Calculated properties

Formula, Space group, System, Method, Remark, Result
amorphous In-Ga-Zn oxide (In:Ga:Zn = 5:1:6), -, "In atom (with a share of the trapped electrons; neighbours O at 2.11, 2.14, 2.20 and 2.38 Å; nearest metal Ga at 2.75 Å; 5.27 Å from the defect) at interstitial H (charge -1; as a hydroxyl; nearest metals Zn at 2.4 Å, Zn at 2.4 Å, Zn at 2.4 Å, Ga at 2.6 Å and In at 2.7 Å)", LAK ΔSCF on r2SCAN geometries, "not checked against measurements; a learned potential made the glass; it may ionize in a larger cell; metals trap two of the electrons, and in HSE06 such forms are almost never as stable as charge +1; includes a lasting rearrangement of the glass; without the cell's charged background, about 0.2 eV higher per unit of positive charge", core-level In 3d binding-energy shift (relative to its element's mean in the defect-free film) -0.57 eV
CuAu-I ordered InGaAs2, -, "vacancy–Zn complex (V_As–Zn_Ga), In and Ga in alternate (001) planes (the real alloy is mostly random), charge 0, atom: In with 3 As at 2.69 to 2.75 Å and 1 In at 3.03 Å, 2.1 Å from the defect", r2SCAN ΔSCF, "such values missed their lab check, which had only other elements; one k-point can split like atoms by about 0.3 eV", core-level In 3d binding-energy shift (relative to the perfect crystal) -0.04 eV; initial-state part of the In 3d shift (relative to the perfect crystal) 0.07 eV; final-state (screening) part of the In 3d shift (relative to the perfect crystal) -0.11 eV
amorphous phase of In-Ga-Zn-O with 1:4:1 cation stoichiometry, -, metal atom (of those within 4 Å) whose 1s level changes most at an O vacancy (charge +2), r2SCAN ΔSCF, "not checked against measurements; a learned potential made the glass; without the cell's charged background, about 0.2 eV higher per unit of positive charge; some sites include a lasting rearrangement of the glass", "core-level In 3d binding-energy shift (relative to its element's mean in the defect-free film, mean over 5 sites where that is In) 0.29 eV; core-level In 3d binding-energy shift (relative to its element's mean in the defect-free film, lowest of 5 sites where that is In) -0.09 eV; core-level In 3d binding-energy shift (relative to its element's mean in the defect-free film, highest of 5 sites where that is In) 0.70 eV"
amorphous phase of In-Ga-Zn-O with 1:1:4 cation stoichiometry, -, metal atom (of those within 4 Å) whose 1s level changes most at interstitial H (charge +1), r2SCAN ΔSCF, "not checked against measurements; a learned potential made the glass; without the cell's charged background, about 0.2 eV higher per unit of positive charge; most sites include a lasting rearrangement of the glass", "core-level In 3d binding-energy shift (relative to its element's mean in the defect-free film, mean over 5 sites where that is In) 0.39 eV; core-level In 3d binding-energy shift (relative to its element's mean in the defect-free film, lowest of 5 sites where that is In) 0.11 eV; core-level In 3d binding-energy shift (relative to its element's mean in the defect-free film, highest of 5 sites where that is In) 0.72 eV"
amorphous phase of In-Ga-Zn-O with 3:2:1 cation stoichiometry, -, "In atom (neighbours O at 2.14, 2.14, 2.15, 2.18 and 2.22 Å; nearest metal Ga at 3.03 Å; 2.02 Å from the defect) at an O vacancy (charge +2; the missing O was bonded to 3 In; nearest metals In at 2.0 Å, In at 2.3 Å, In at 2.4 Å, Ga at 3.1 Å and Ga at 3.4 Å)", HSE06 ΔSCF on r2SCAN geometries, "not checked against measurements; a learned potential made the glass; without the cell's charged background, about 0.2 eV higher per unit of positive charge", core-level In 3d binding-energy shift (relative to its element's mean in the defect-free film) 0.83 eV
amorphous In3GaZn2O8 with an amorphous HfO2 overlayer, -, In atom (bonded to 5 O at 2.05 to 2.25 Å; 2.4 Å from the defect's centre; 4.4 Å into the amorphous In3GaZn2O8 from the interface) at interstitial H (charge +1; 6.2 Å into the amorphous In3GaZn2O8 from the interface) in a stack, HSE06 ΔSCF, atoms' shifts narrowly missed their lab check; one small model of the interface, core-level In 3d binding-energy shift (relative to the same atom without the defect) 0.39 eV
amorphous HfO2 on amorphous In2O3, -, In atom (bonded to 5 O at 2.07 to 2.24 Å; 3.1 Å from the defect's centre; 3.3 Å into the amorphous In2O3 from the interface) at an O vacancy with added N (charge +4; spin moment 1 μB; 0.3 Å into the amorphous In2O3 from the interface) in a stack, r2SCAN ΔSCF on HSE06 geometries, atoms' shifts narrowly missed their lab check; one small model of the interface; the mean of any spin-split line; includes a wider rearrangement of the stack; atoms move off their sites, core-level In 3d binding-energy shift (relative to the mean line inside the amorphous In2O3 without the defect) 0.38 eV
zinc-blende InP, F-43m, "Bi dopant on an In site, charge +2, atom: In with 4 P at 2.54 to 2.62 Å, 4.2 Å from the defect", r2SCAN ΔSCF, "such values missed their lab check, which had only other elements; one k-point can split like atoms by about 0.3 eV", core-level In 3d binding-energy shift (relative to the perfect crystal) 0.53 eV; initial-state part of the In 3d shift (relative to the perfect crystal) 0.55 eV; final-state (screening) part of the In 3d shift (relative to the perfect crystal) -0.02 eV
monoclinic Ga2O3, -, "Ti–In complex (Ti_Ga–In_Ga), charge +1, on the Ga site with 6 O at 1.94 to 2.07 Å, atom: In with 6 O at 2.06 to 2.22 Å, part of the defect", PBEsol ΔSCF on r2SCAN geometries, "such values missed their lab check, which had only other elements", core-level In 3d binding-energy shift (relative to In on Ga's site at charge 0) 0.49 eV
amorphous InGaZnO4 with an amorphous HfO2 overlayer, -, In atom (bonded to 5 O at 2.06 to 2.44 Å and 1 F at 2.11 Å; bonded to the added F; 1.6 Å into the amorphous InGaZnO4 from the interface) at an O vacancy with added F (charge +1; 0.9 Å into the amorphous InGaZnO4 from the interface) in a stack, PBEsol ΔSCF on HSE06 geometries, atoms' shifts narrowly missed their lab check; one small model of the interface; includes a wider rearrangement of the stack, core-level In 3d binding-energy shift (relative to the mean line inside the amorphous InGaZnO4 without the defect) -0.02 eV; initial-state part of the In 3d shift (relative to the mean line inside the amorphous InGaZnO4 without the defect) -0.15 eV; final-state (screening) part of the In 3d shift (relative to the mean line inside the amorphous InGaZnO4 without the defect) 0.13 eV
amorphous phase of In-Ga-Zn-O with 1:2:1 cation stoichiometry, -, "In atom (neighbours O at 2.09, 2.10, 2.12, 2.17, 2.21 and 2.22 Å; nearest metal Zn at 3.10 Å), defect-free, melt-quenched sample 5", LAK ΔSCF on r2SCAN geometries, not checked against measurements; a learned potential made the glass, core-level In 3d binding-energy shift (relative to its element's mean in the defect-free film) -0.44 eV
amorphous indium zinc oxide with an atomic In:Zn ratio of 5:1, -, "In atom (neighbours O at 2.14, 2.19, 2.23, 2.27 and 2.50 Å; H at 1.79 Å; nearest metal In at 3.30 Å; 1.79 Å from the defect) at interstitial H (charge -1; as H on metal; nearest metals In at 1.8 Å, In at 2.2 Å, In at 2.8 Å, In at 3.0 Å and In at 3.3 Å)", r2SCAN ΔSCF, "not checked against measurements; a learned potential made the glass; the structure isn't a minimum in HSE06; usually not the lowest form at this charge; without the cell's charged background, about 0.2 eV higher per unit of positive charge", core-level In 3d binding-energy shift (relative to its element's mean in the defect-free film) -0.09 eV
amorphous indium gallium oxide with an atomic In:Ga ratio of 1:5, -, "In atom (with a share of the trapped electrons; neighbours O at 2.15, 2.17 and 2.23 Å; nearest metal In at 2.86 Å; 3.82 Å from the defect) at interstitial H (charge -1; as a hydroxyl; nearest metals Ga at 2.5 Å, Ga at 2.6 Å, Ga at 2.8 Å, Ga at 3.0 Å and Ga at 3.2 Å)", LAK ΔSCF on r2SCAN geometries, "not checked against measurements; a learned potential made the glass; metals trap two of the electrons, and in HSE06 such forms are almost never as stable as charge +1; includes a lasting rearrangement of the glass; without the cell's charged background, about 0.2 eV higher per unit of positive charge", core-level In 3d binding-energy shift (relative to its element's mean in the defect-free film) -0.58 eV
amorphous phase of In-Ga-Zn-O with 2:1:3 cation stoichiometry, -, "In atom (with a share of the trapped electrons; neighbours O at 2.10, 2.17 and 2.28 Å; nearest metal Ga at 2.66 Å; 1.72 Å from the defect) at an O vacancy with one H 3.6 Å away (charge -1; as H on metal; the missing O was bonded to 1 In, 2 Ga and 1 Zn; the metals nearest to the vacant site are Ga at 1.3 Å, In at 1.7 Å, Zn at 2.7 Å, Ga at 3.1 Å and Zn at 3.3 Å)", r2SCAN ΔSCF, "not checked against measurements; a learned potential made the glass; metals trap two of the electrons, and in HSE06 such forms are almost never as stable as charge +1; without the cell's charged background, about 0.2 eV higher per unit of positive charge", core-level In 3d binding-energy shift (relative to its element's mean in the defect-free film) -0.10 eV
amorphous phase of In-Ga-Zn-O with 10:1:1 cation stoichiometry, -, "In atom (with a share of the trapped electrons; neighbours O at 2.11, 2.15, 2.15 and 2.17 Å; nearest metal In at 2.99 Å; 1.99 Å from the defect) at an O vacancy holding one H (charge -1; as H on metal; the missing O was bonded to 4 In; nearest metals In at 2.0 Å, In at 2.0 Å, In at 2.5 Å, In at 2.5 Å and Zn at 3.4 Å)", HSE06 ΔSCF on r2SCAN geometries, "not checked against measurements; a learned potential made the glass; it may ionize in a larger cell; metals trap two of the electrons, and in HSE06 such forms are almost never as stable as charge +1; without the cell's charged background, about 0.2 eV higher per unit of positive charge", core-level In 3d binding-energy shift (relative to its element's mean in the defect-free film) -0.67 eV
amorphous In-Ga oxide (In:Ga = 2:1), -, "In atom (with a share of the trapped electrons; neighbours O at 2.10, 2.24 and 2.28 Å; nearest metal Ga at 2.63 Å; 2.55 Å from the defect) at interstitial H (charge -1; as a hydroxyl; nearest metals In at 2.6 Å, In at 2.6 Å, In at 2.6 Å, Ga at 2.8 Å and In at 2.9 Å)", r2SCAN ΔSCF, "not checked against measurements; a learned potential made the glass; it may ionize in a larger cell; metals trap two of the electrons, and in HSE06 such forms are almost never as stable as charge +1; without the cell's charged background, about 0.2 eV higher per unit of positive charge", core-level In 3d binding-energy shift (relative to its element's mean in the defect-free film) -0.25 eV